Simulation summary

Q: What does PET-OMat-S+D3(BJ) (machine-learned potential) give for alpha-CaF2(311) (8.2 Å thick film)?
A: The surface energy γ is 1.18 J m⁻².
In the lab, CaF2 (Fm-3m) shows a surface energy of 0.45 J/m² (298 K).

Task: estimate the PET-OMat-S (machine-learned potential) result for BiCoTlCl6(11-20) in P312, trigonal (13.4 Å thick film).
Answer: surface energy γ 0.09 J m⁻²

Q: What does PBEsol give for Ga6Ni2Co in P-3m1, trigonal?
A: The DOS within ~0.4 eV of EF is 0.510 states/eV per atom.

Q: What does LDA give for In6AsP5 in P31m, trigonal?
A: The hole effective mass mh* harmonically averaged over directions is 0.088 m_e.

Task: estimate the r2SCAN+D3(BJ) result for a neutral vacancy on the Bi sublattice (site 2 of 5) in Bi5SbSe2Te7 in P1, triclinic (relative to the pure elements, supercell of 30 atoms).
Answer: E_form 2.42 eV

Q: What does TASK give for a neutral Ir-on-Cr antisite in Ir3Cr2B5 in Imm2, orthorhombic (50 atoms/cell)?
A: The DOS within ~0.4 eV of EF is 0.457 states/eV per atom.

Task: estimate the HSE06 result for a neutral vacancy on the Se sublattice (site 5 of 6) in MoZrPdSe6 in Cm, monoclinic (relative to the pure elements, supercell of 27 atoms) (remark: doubtful: it includes the strain energy of another functional's geometry).
Answer: E_form 1.83 eV

Q: What does AM05 give for a neutral vacancy on the O sublattice (site 4 of 4) in Nb2TiMgO8 in C2, monoclinic (24 atoms/cell)?
A: The calculated largest gap near EF is 2.154 eV and the calculated E_gap (HOMO-LUMO) is 0.214 eV.

Q: What does PBEsol give for Ga2Ni4Sr(101) in I4/mcm, tetragonal (7.9 Å thick film)?
A: The surface energy γ is 1.42 J m⁻².

Q: What does r²SCAN give for Pd3PtTe8(10-10) in P-3m1, trigonal (10.5 Å thick film)?
A: The workfunction is 4.98 eV.

Task: estimate the BEEF-vdW result for substitutional Sc on the Ta site (12-fold site) in Ta3B2 in P4/mbm, tetragonal (substitution level 1/18).
Answer: DOS within ~0.4 eV of EF 0.351 states/eV per atom

Q: What does r²SCAN give for NbTlOF4(100) in C2, monoclinic (4.6 Å thick film)?
A: The surface energy γ is 0.16 J m⁻².

Task: estimate the PET-OMat-S (machine-learned potential) result for MgSr2S3 in P-3m1, trigonal.
Answer: lowest Γ-point phonon frequency excluding acoustic modes (imaginary reported as negative) 84.44 cm⁻¹

Q: What does r²SCAN give for Y5S7 in C2/m, monoclinic?
A: The unit-cell parameter a is 12.85 Å, the b lattice parameter is 3.811 Å and the lattice parameter c is 11.61 Å.

Task: estimate the HSE06 result for FeCoSn4 in I422.
Answer: DOS within ~0.4 eV of EF 0.315 states/eV per atom, spin polarisation of the electronic states near the Fermi level 6.28 % and largest local magnetic moment (spin contribution) 2.851 μB

Task: estimate the GW (G0W0 from PBE) result for Al3InAs2P2 in Pmm2, orthorhombic.
Answer: calculated energy band gap 1.79 eV